First-principles data

a free-standing (101) film of 8 cation layers cut from polar orthorhombic (Pca21) Hf0.5Zr0.5O2, polar axis c, Hf and Zr in alternate planes, with 2 H2O taken up on each face per 37 Å² cell
functional: r2SCAN+rVV10
remark: not checked against measurements; it may have no barrier to the lower form; only metastable
percentage change from bulk in the separation of cation layers 7 and 8 (labelled from the positively polarised face): -5.4 %